Compound & Space group & Method & Result \\
\hline
rhombohedral IrTe$_{6}$Cl$_{3}$ & R$\bar{3}$c, rhombohedral & r2SCAN+rVV10 & B/G 3.10; longitudinal sound velocity 2.45 km/s; transverse speed of sound 1.16 km/s; v$_{m}$ 1.31 km/s; Debye temperature (Θ$_{D}$) 126 K; κ$_{ph}$,min 0.28 W/(m K) \\
orthorhombic Sr$_{2}$BiAlSe$_{5}$ & Cmc2$_{1}$, orthorhombic & r2SCAN+rVV10 & Bi 6s orbital occupancy per atom 2.0; occupied Bi 6s band center relative to the valence band maximum -9.96 eV; Bi 6p orbital occupancy per atom 2.3; Al 3p orbital occupancy per atom 1.7; Se 4p orbital occupancy per atom 4.9; occupied Se 4p band center relative to the valence band maximum -1.98 eV \\
hexagonal YNi$_{3}$Sn$_{2}$ & P$\bar{6}$2m, hexagonal & DFT (r2SCAN) & shear modulus of elasticity 40.0 GPa; Young's modulus 108 GPa; transverse contraction ratio 0.35; D$_{calc}$ 8.06 g/cm³; incompressibility K 117 GPa; universal anisotropic index 0.20 \\
hexagonal Ba$_{4}$CaInAl$_{5}$ & P$\bar{6}$m2, hexagonal & DFT (r2SCAN) & shear modulus of elasticity 18.7 GPa; Young's modulus 46.5 GPa; transverse contraction ratio 0.24; D$_{calc}$ 4.04 g/cm³; incompressibility K 30.0 GPa; universal anisotropic index 0.46 \\